DFT results

MACE-MPA-0 (machine-learned potential) gives a (010)-oriented orthorhombic Mo2WGe4Si2 surface (space group Fmm2) (12.1 Å thick layer) a surface energy σ of 1.53 J/m². PBEsol gives a (10-10) slab of trigonal MnNi3Zn2 intermetallic (space group P-3m1) (3.5 Å thick layer) a surface energy σ of 2.12 J/m². r²SCAN+D3(BJ)+SOC predicts that a (110) slab of monoclinic magnesium yttrium telluride (MgY2Te4) (space group C2/m) (12.2 Å thick layer) (remark: doubtful: it includes the strain energy of another functional's geometry) has a surface energy σ of 0.66 J/m². PET-OMat-S (machine-learned potential) predicts that a (010) slab of orthorhombic PtNi4CuAl4 intermetallic (space group Amm2) (3.8 Å thick layer) has a surface energy σ of 1.75 J/m². PBEsol gives the (101) surface of IrCoGe4 (space group P4/mmm) (13.3 Å film) (remark: doubtful: the cells may differ in a second way, such as a distortion that only some of them made, so their differences needn't come from the stated change) a surface energy σ of 0.97 J/m². r²SCAN+D3(BJ)-ATM+SOC predicts that a (101)-oriented tetragonal Zr2N2O surface (space group I4/mmm) (7.5 Å thick layer) (remark: doubtful: it includes the strain energy of another functional's geometry) has a surface energy σ of 1.15 J/m². PBEsol gives the (100) surface of Nb4W5 (space group I4/mmm) (19.2 Å film) a surface energy σ of 3.89 J/m². r²SCAN+SOC gives the (110) surface of Ta5Rh4Pd (space group P4/mmm) (8.0 Å film) (remark: doubtful: it includes the strain energy of another functional's geometry) a surface energy σ of 2.73 J/m². HSE06 gives the (101) surface of V5Mo4Rh (space group P4/mmm) (11.9 Å film) (remark: doubtful: it includes the strain energy of another functional's geometry) a surface energy σ of 3.19 J/m². HSE06 predicts that the (010) surface of HPbOI (space group Pnma) (10.4 Å film) has a surface energy σ of 0.20 J/m². r2SCAN gives the (11-20) surface of W4Mo3 (space group R3m) (4.4 Å film) a surface energy σ of 3.17 J/m². PET-OMAD-S (machine-learned potential) gives a (010)-oriented monoclinic ordered MoP1.5As0.5 surface (space group Cm) (6.3 Å thick layer) a surface energy σ of 2.23 J/m². LDA gives a (010) slab of orthorhombic niobium tungsten ruthenium oxide (Nb2WRuO8) (space group Cmmm) (3.4 Å thick layer) (remark: doubtful: it includes the strain energy of another functional's geometry) a surface energy σ of 1.46 J/m². PBEsol predicts that the (100) surface of Rh2Pt5 (space group C2/m) (8.6 Å film) has a surface energy σ of 2.53 J/m². r2SCAN predicts that the (110) surface of VNi8 (space group I4/mmm) (10.4 Å film) has a surface energy σ of 2.45 J/m². PBEsol gives a (110) slab of tetragonal VPdAu intermetallic (space group I4mm) (9.7 Å thick layer) a surface energy σ of 1.95 J/m².